Simulation summary

Within r2SCAN+rVV10, a free-standing (001) film of 6 cation layers cut from polar orthorhombic (Pca21) Hf0.5Zr0.5O2 (polar axis c, Hf and Zr in alternate planes, 1×2 cell, with 2 × (OH⁻ added on the positive face and H⁺ added on the negative face), doped with 1 La for Hf and 1 F for O per 53 Å² cell, dopants in the outermost cation layer at the polarization's positive face) (remark: this method missed its lab check; includes a lasting rearrangement of the host with the dopants in the middle; includes a rearrangement of a face with the dopants in the middle) is found to have an energy change on moving La from the middle of the film to the given site (negative if favorable) of -1.573 eV per La.
an unsupported (101) nanosheet comprising 6 cationic layers of t-HfO2 (P42/nmc) (indexed on a 3.6 × 3.6 × 5.2 Å cell, with 2 H2O taken up on each face, doped with 2 La for Hf and 1 O vacancy per 45 Å² cell, dopants in the outermost cation layer at the face with the lower vacuum level before doping) was studied in LDA on r2SCAN+rVV10 geometries (remark: the same calculation in r2SCAN+rVV10 missed its lab check; includes the doped film's leaving its phase; includes a lasting rearrangement of the host; the doped film is only metastable with the dopants in the middle), where its energy change on moving La from the middle of the film to the given site (negative if favorable) equals -0.530 eV per La.
Within one-shot HSE06 on r2SCAN+rVV10 orbitals and geometries, a free-standing rutile (P42/mnm) TiO2(110) slab with 6 cation layers (2×1 in-plane supercell, bare slab, 1 La replacing Ti plus 1 F replacing O in a 38 Å² cell, dopants one cation layer below the surface) (remark: the same calculation in r2SCAN+rVV10 missed its lab check) is found to have an energy change on moving La from the middle of the film to the given site (negative if favorable) of -0.329 eV per La.